Simulation summary

With r²SCAN+rVV10, we obtain for a (001)-oriented tetragonal La4Ni2Ru surface (space group I-42d) (spin-restricted) a surface energy of 0.99 J/m². Calculations on tetragonal PbSbO2I (space group I4mm) with HSE06+D3 yield an energy of formation of -1.07 eV per atom. With r²SCAN, we obtain for monoclinic TbTaO4 (space group C2/c) a volume of 12.4 Å³ per atom. As measured, ZnSiAs2 (I-42d) has a band gap of 1.74 eV (chalcopyrite, 298 K, pseudodirect). With HSE, we obtain for chalcopyrite ZnSiAs2 (space group I-42d) a calculated band gap of 1.77 eV.